Computed values

We ran DFT (PBEsol) on GdSbO4 (space group P2/c) and found that its mean distance from Gd to its 6 nearest neighbours is 2.317 Å.